Computed values

compound & space group & system & theory & remark & result \\
\hline
clean Ir(111) surface & - & C atom (in CH3; bonded to 3 H, and to Ir of the surface) of the adsorbed product of the step InMe3 → InMe2* + Me*, adsorbed at a surface density of 0.98 × 10¹⁴ per cm² & r2SCAN ΔSCF on r2SCAN+rVV10 geometries & not checked against measurements; the product may have lower forms & core-level C 1s binding-energy shift (relative to C bonded to 3 H and In in gaseous InMe3, after adding the adsorbate-free surface's work function) -0.99 eV; initial-state part of the C 1s shift (relative to C bonded to 3 H and In in gaseous InMe3, after adding the adsorbate-free surface's work function) 1.59 eV; final-state (screening) part of the C 1s shift (relative to C bonded to 3 H and In in gaseous InMe3, after adding the adsorbate-free surface's work function) -2.58 eV \\
atomistic model 3 of SiO$_{2}$ on the basal planes of 4H-SiC & - & C atom (bonded to 1 O at 1.48 Å and 3 Si at 1.89 to 1.91 Å; 3.2 Å from the defect's centre; 0.8 Å into the 4H-SiC from the interface at the C face (000-1) of 4H-SiC) at a C dangling bond (backed by three Si) with added F (charge 0; at the interface at the C face (000-1) of 4H-SiC) in a stack & PBEsol ΔSCF on HSE06 geometries & atoms' shifts narrowly missed their lab check; one small model of the interface & core-level C 1s binding-energy shift (relative to the same atom without the defect) 0.03 eV; initial-state part of the C 1s shift (relative to the same atom without the defect) 0.04 eV; final-state (screening) part of the C 1s shift (relative to the same atom without the defect) -0.01 eV \\
bare α-Al2O3(0001) & - & C atom (bonded to 2 C and F; one of 2 alike) of intact adsorbed hexafluorobutadiene, coverage 0.73 per nm² & r2SCAN ΔSCF on r2SCAN+rVV10 geometries & not checked against measurements & core-level C 1s binding-energy shift (relative to C bonded to 2 C and F in gaseous C4F6) -2.04 eV; initial-state part of the C 1s shift (relative to C bonded to 2 C and F in gaseous C4F6) -0.50 eV; final-state (screening) part of the C 1s shift (relative to C bonded to 2 C and F in gaseous C4F6) -1.54 eV \\
2H-tungsten disulphide & P6$_{3}$/mmc & C$_{\mathrm{S}}$-N$_{\mathrm{S}}$ pair, 2H polytype, at the measured lattice, charge -1, atom: C with 1 N at 1.68 Å and 3 W at 2.03 Å, part of the defect & PBEsol ΔSCF on r2SCAN geometries & such values missed their lab check & core-level C 1s binding-energy shift (relative to C on S's site at charge -2) 2.04 eV \\
clean Rh(111) surface & - & C atom (bonded to 3 H and C; C-C 1.51 Å) of intact adsorbed acetylacetone (enol), adsorbed at a surface density of 1.01 × 10¹⁴ per cm² & RPBE ΔSCF on r2SCAN+rVV10 geometries & not checked against measurements & core-level C 1s binding-energy shift (relative to C bonded to 3 H and C in gaseous Hacac, 1.50 Å from its heavy neighbour, after adding the adsorbate-free surface's work function) -1.52 eV \\
hydroxylated monoclinic HfO2(-111), with 2.3 terminal OH and 2.3 bridging OH per nm² & - & C atom (in C4H11HfN2; bonded to 3 H and N; one of 3 alike) of the adsorbed product of the step O-Hf(NMe2)3* → O-Hf(NMe2)(NMeCH2)* + HNMe2 (earlier: Hf(NMe2)4 binds at O-H and loses NMe2 as HNMe2), coverage 0.76 per nm² & PBEsol ΔSCF on r2SCAN+rVV10 geometries & not checked against measurements; the product may have lower forms & core-level C 1s binding-energy shift (relative to C bonded to 3 H and N in gaseous Hf(NMe2)4) -0.46 eV \\
α-cristobalite SiO2(101) with 4.9 single silanols per nm² & - & C atom (in C4H9Cl2HfO; bonded to 3 H and C; one of 3 alike) of the adsorbed product of the step O-HfCl3* + tBuOH → O-HfCl2(OtBu)* + HCl (earlier: HfCl4 binds at O-H and loses Cl as HCl), coverage 0.61 per nm² & PBEsol ΔSCF on r2SCAN+rVV10 geometries & not checked against measurements; the product may have lower forms & core-level C 1s binding-energy shift (relative to C bonded to 3 H and C in gaseous tBuOH) -0.32 eV \\
clean Ru(0001) surface & - & C atom (in C4H11OSi; bonded to 3 H and Si) of reacted SiMe3(OEt) (split into C4H11OSi (on Ru) and CH3 (on Ru)), adsorbed at a surface density of 0.99 × 10¹⁴ per cm² & RPBE ΔSCF on r2SCAN+rVV10 geometries & not checked against measurements; other products may be lower & core-level C 1s binding-energy shift (relative to C bonded to 3 H and Si in gaseous SiMe3(OEt), after adding the adsorbate-free surface's work function) -1.44 eV \\
clean Cu(111) surface & - & C atom (bonded to 2 H and 2 C; one of 2 alike) of intact adsorbed BuOH, adsorbed at a surface density of 1.14 × 10¹⁴ per cm² & RPBE ΔSCF on r2SCAN+rVV10 geometries & not checked against measurements; the hole is probably overscreened in this small cell & core-level C 1s binding-energy shift (relative to C bonded to 2 H and 2 C in gaseous BuOH, 1.52 and 1.52 Å from its heavy neighbours, after adding the adsorbate-free surface's work function) -0.88 eV \\
CoSi$_{2}$(111) (bare, Si-Co-Si termination) & - & C atom (bonded to H, 2 C and Zr; one of 5 alike) of intact adsorbed ZrCp(NMe2)3, adsorbed at a surface density of 0.91 × 10¹⁴ per cm² & RPBE ΔSCF on r2SCAN+rVV10 geometries & not checked against measurements; the hole is probably overscreened in this small cell; a charge-transfer final state, so the main line may lie higher & core-level C 1s binding-energy shift (relative to C bonded to H, 2 C and Zr in gaseous ZrCp(NMe2)3, after adding the adsorbate-free surface's work function) 0.34 eV \\
OH-terminated amorphous InGaZnO$_{4}$ (6.9 OH nm⁻²) & - & C atom (in C3H8AlO2; bonded to 3 H and C; one of 2 alike) of the adsorbed product of the step O-AlMe(OiPr)* + H2O → O-Al(OH)(OiPr)* + CH4 (earlier: AlMe2(OiPr) monomer binds at O-H and loses Me as CH4), adsorbed at a surface density of 0.86 × 10¹⁴ per cm² & r2SCAN ΔSCF on r2SCAN+rVV10 geometries & not checked against measurements; one small patch, and a learned potential made the glass; the surface is metastable, as it has a lower form; the product may have lower forms & core-level C 1s binding-energy shift (relative to C bonded to 3 H and C in gaseous AlMe2(OiPr)) -0.54 eV; initial-state part of the C 1s shift (relative to C bonded to 3 H and C in gaseous AlMe2(OiPr)) 0.26 eV; final-state (screening) part of the C 1s shift (relative to C bonded to 3 H and C in gaseous AlMe2(OiPr)) -0.80 eV \\
(0001) face of beta-Si$_{3}$N$_{4}$ bearing 6.0 NH$_{2}$ and 6.0 NH species per square nanometre & - & C atom (in C2H6Al; bonded to 3 H and Al; one of 2 alike) of the adsorbed product of the step N-H* + AlMe3 → N-AlMe2* + CH4, adsorbed at a surface density of 0.67 × 10¹⁴ per cm² & PBEsol ΔSCF on r2SCAN+rVV10 geometries & not checked against measurements; the product may have lower forms & core-level C 1s binding-energy shift (relative to C bonded to 3 H and Al in gaseous AlMe3) -2.61 eV \\
clean (110) surface of NiAl & - & C atom (in C2H5; bonded to 2 H and C, and to Al and 2 Ni of the surface) of reacted GaEt3 (split into C4H10Ga (on Al and Ni) and C2H5 (on Al and Ni)), adsorbed at a surface density of 1.08 × 10¹⁴ per cm² & PBEsol ΔSCF on r2SCAN+rVV10 geometries & not checked against measurements; other products may be lower & core-level C 1s binding-energy shift (relative to C bonded to 2 H, C and Ga in gaseous GaEt3, after adding the adsorbate-free surface's work function) -0.74 eV \\
clean Mo(110) surface & - & C atom (in C2H5; bonded to 2 H and C, and to 3 Mo of the surface) of the adsorbed product of the step ZnEt2 → ZnEt* + Et*, adsorbed at a surface density of 0.89 × 10¹⁴ per cm² & RPBE ΔSCF on r2SCAN+rVV10 geometries & not checked against measurements; the product may have lower forms & core-level C 1s binding-energy shift (relative to C bonded to 3 H and C in gaseous ZnEt2, after adding the adsorbate-free surface's work function) -1.27 eV \\
bare Pnma-NiSi(010) (shortest cell edge along b) & - & C atom (in CH3; bonded to 3 H, and to Si of the surface) of reacted Pt(MeCp)Me3 (split into C8H13Pt (on Si) and CH3 (on Si)), adsorbed at a surface density of 0.89 × 10¹⁴ per cm² & r2SCAN ΔSCF on r2SCAN+rVV10 geometries & not checked against measurements; the thin slab distorts; the surface is metastable, as it has a lower form; other products may be lower & core-level C 1s binding-energy shift (relative to C bonded to 3 H and Pt in gaseous Pt(MeCp)Me3, after adding the adsorbate-free surface's work function) -0.90 eV; initial-state part of the C 1s shift (relative to C bonded to 3 H and Pt in gaseous Pt(MeCp)Me3, after adding the adsorbate-free surface's work function) 0.83 eV; final-state (screening) part of the C 1s shift (relative to C bonded to 3 H and Pt in gaseous Pt(MeCp)Me3, after adding the adsorbate-free surface's work function) -1.73 eV \\
clean (100) surface of silicon with p(2×2) ordering of buckled dimers & - & C atom (bonded to O and 2 C, and to Si of the surface) of intact adsorbed acetone, adsorbed at a surface density of 0.85 × 10¹⁴ per cm² & PBEsol ΔSCF on r2SCAN+rVV10 geometries & not checked against measurements & core-level C 1s binding-energy shift (relative to C bonded to O and 2 C in gaseous acetone) -3.15 eV \\
wurtzite AlN & P63mc & interstitial C, charge +2, atom: C with 1 N at 1.19 Å and 1 Al at 1.92 Å, part of the defect & r2SCAN ΔSCF & such values missed their lab check & core-level C 1s binding-energy shift (relative to C on N's site at charge -1) 7.93 eV; initial-state part of the C 1s shift (relative to C on N's site at charge -1) 7.85 eV; final-state (screening) part of the C 1s shift (relative to C on N's site at charge -1) 0.08 eV \\
bare TiN(100) & - & C atom (bonded to 3 H and N; one of 8 alike) of intact adsorbed Zr(NMe2)4, coverage 0.86 per nm² & r2SCAN ΔSCF on r2SCAN+rVV10 geometries & not checked against measurements; the hole is probably overscreened in this small cell & core-level C 1s binding-energy shift (relative to C bonded to 3 H and N in gaseous Zr(NMe2)4, after adding the adsorbate-free surface's work function) -1.59 eV; final-state (screening) part of the C 1s shift (relative to C bonded to 3 H and N in gaseous Zr(NMe2)4, after adding the adsorbate-free surface's work function) -1.93 eV \\
(10$\bar{1}$0) surface of GaN with one NH$_{2}$ group bound to each outermost gallium atom and one hydrogen atom to each outermost nitrogen atom & - & C atom (in C6H6N; bonded to N and 2 C) of the adsorbed product of the step NH2* + aniline → NHPh* + NH3, adsorbed at a surface density of 1.01 × 10¹⁴ per cm² & HSE06 ΔSCF on r2SCAN+rVV10 geometries & not checked against measurements; the product may have lower forms & core-level C 1s binding-energy shift (relative to C bonded to N and 2 C in gaseous aniline) -1.72 eV \\
clean (110) surface of RuAl & - & C atom (bonded to 3 H and N; one of 6 alike) of intact adsorbed SiH(NMe2)3, adsorbed at a surface density of 1.00 × 10¹⁴ per cm² & RPBE ΔSCF on r2SCAN+rVV10 geometries & not checked against measurements; at best metastable, as a reacted form is lower; the hole is probably overscreened in this small cell & core-level C 1s binding-energy shift (relative to C bonded to 3 H and N in gaseous SiH(NMe2)3, after adding the adsorbate-free surface's work function) -0.54 eV \\
clean Co(0001) surface & - & C atom (in C2H6N; bonded to 3 H and N; one of 2 alike) of the adsorbed product of the step SiMe3* → SiMe2* + Me* (earlier: SiMe3(NMe2) dissociates at its bond to NMe2), adsorbed at a surface density of 1.19 × 10¹⁴ per cm² & RPBE ΔSCF on r2SCAN+rVV10 geometries & not checked against measurements; the product may have lower forms & core-level C 1s binding-energy shift (relative to C bonded to 3 H and N in gaseous SiMe3(NMe2), after adding the adsorbate-free surface's work function) -1.20 eV \\
4H-carborundum & - & Cl$_{\mathrm{C}}$-H$_{\mathrm{i}}$ pair, 4H polytype, charge 0, on the C site with 4 Si at 1.88 to 1.90 Å, atom: C with 4 Si at 1.83 to 1.91 Å, 3.1 Å from the defect & r2SCAN ΔSCF & such values missed their lab check & core-level C 1s binding-energy shift (relative to the same site in the perfect crystal) 0.40 eV; core-level C 1s binding-energy shift (relative to the mean over C's sites in the perfect crystal) 0.38 eV; initial-state part of the C 1s shift (relative to the same site in the perfect crystal) 0.42 eV; final-state (screening) part of the C 1s shift (relative to the same site in the perfect crystal) -0.02 eV \\
bare W(110) & - & C atom (in C8H24N4Ta; bonded to 3 H and N, and to W of the surface) of reacted Ta(NMe2)5 (split into C8H24N4Ta (on W) and C2H6N (on W)), coverage 0.88 per nm² & RPBE ΔSCF on r2SCAN+rVV10 geometries & not checked against measurements; other products may be lower & core-level C 1s binding-energy shift (relative to C bonded to 3 H and N in gaseous Ta(NMe2)5, after adding the adsorbate-free surface's work function) -0.50 eV \\
bare w-ZnO(10$\bar{1}$0) & - & C atom (in C9H24HfN3; bonded to 3 H and N; one of 3 alike) of the adsorbed product of the step Hf(NEtMe)4 → Hf(NEtMe)3* + NEtMe*, adsorbed at a surface density of 0.75 × 10¹⁴ per cm² & r2SCAN ΔSCF on r2SCAN+rVV10 geometries & not checked against measurements; the product may have lower forms & core-level C 1s binding-energy shift (relative to C bonded to 3 H and N in gaseous Hf(NEtMe)4) 0.03 eV; initial-state part of the C 1s shift (relative to C bonded to 3 H and N in gaseous Hf(NEtMe)4) 1.17 eV; final-state (screening) part of the C 1s shift (relative to C bonded to 3 H and N in gaseous Hf(NEtMe)4) -1.14 eV \\